Calculated properties

Fe at an interstitial site in wurtzite GaN (M$_{tot}$ = 4 μ_B at q = +2, M$_{tot}$ = 3 μ_B at q = +1) was studied in DFT-r2SCAN (remark: the carrier changes its orbital on the way; a real capture probably passes through an excited state; such barriers missed their lab check, and real ones can be far lower), where its Marcus capture barrier (electron capture at charge +2) equals 0.08 eV, its classical capture barrier from the configuration-coordinate curves (hole capture at charge +1) equals 0.26 eV and its Marcus capture barrier (hole capture at charge +1) equals 0.09 eV. A defect pair of N substituting for O and a missing Zn atom in ZnGaInO$_4$ [P2/m] (cation-ordered structure, O site coordinated by 2 Ga + 2 Zn (mean distance 1.99 Å), total magnetic moment 2 μB for q = +1 and 1 μB for q = 0) was studied in DFT-HSE06 (remark: one charge is never the lowest (negative U); from an extrapolated curve; such barriers missed their lab check, and real ones can be far lower), where its Marcus capture barrier (electron capture at charge +1) equals 0.09 eV and its Marcus capture barrier (hole capture at charge 0) equals 0.16 eV. A defect pair of Mg substituting for Hf and a missing O atom in monoclinic HfO$_2$ (O sublattice position coordinated by 3 Hf atoms, mean separation 2.08 Å, total spin magnetization 0 μB (charge state +2), 1 μB (charge state +1)) was studied in DFT-HSE06 (remark: one charge is never the lowest (negative U); the carrier changes its orbital on the way; one vibration describes it poorly; the host also self-traps holes; from an extrapolated curve; such barriers missed their lab check, and real ones can be far lower), where its Marcus capture barrier (hole capture at charge +1) equals 0.36 eV. A defect pair of substitutional S and substitutional Te in Si-I (M$_{tot}$ = 0 μ_B at q = +2, M$_{tot}$ = 1 μ_B at q = +1) was studied in DFT-HSE06 (remark: such barriers missed their lab check, and real ones can be far lower), where its Marcus capture barrier (electron capture at charge +2) equals 0.99 eV. Within DFT-r2SCAN, Ag on In's site in bixbyite In2O3 [Ia-3] (on the In site with 6 O neighbours at a mean 2.18 Å, net spin 1 μB at charge +1 and 0 μB at charge 0, in a metastable form at charge 0) (remark: a lower electronic state was found; the host also self-traps holes; such barriers missed their lab check, and real ones can be far lower) is found to have a Marcus capture barrier (hole capture at charge 0) of 0.00 eV. Within HISS, a defect pair of Ti substituting for Ga and a missing O atom in beta-Ga$_2$O$_3$ [C2/m] (Ga site: 6-fold O coordination, mean distance 2.00 Å, O site: 4-fold Ga coordination, mean distance 2.01 Å, net moment 1 μB (q = +2) and 0 μB (q = +1), metastable geometry for q = +1) (remark: one charge is never the lowest (negative U); it has rearranged away from the named sites; the pair isn't bound at some charges; the carrier changes its orbital on the way; one vibration describes it poorly; from an extrapolated curve; such barriers missed their lab check, and real ones can be far lower) is found to have a Marcus capture barrier (electron capture at charge +2) of 0.12 eV. Co substituting for Al in 2H-AlN (M$_{tot}$ = 4 μ_B at q = 0, M$_{tot}$ = 3 μ_B at q = -1) was studied in DD-r²SCAN (remark: such barriers missed their lab check, and real ones can be far lower), where its Marcus capture barrier (hole capture at charge -1) equals 1.15 eV. A defect pair of Ge substituting for Si and a missing C atom in 4H-SiC (at the h site of Si and the k site of C, spin moment 0 μB in charge state +2 and 1 μB in charge state +1) was studied in HISS (remark: the carrier changes its orbital on the way; such barriers missed their lab check, and real ones can be far lower), where its Marcus capture barrier (electron capture at charge +2) equals 0.47 eV, its classical capture barrier from the configuration-coordinate curves (hole capture at charge +1) equals 0.71 eV and its Marcus capture barrier (hole capture at charge +1) equals 0.82 eV.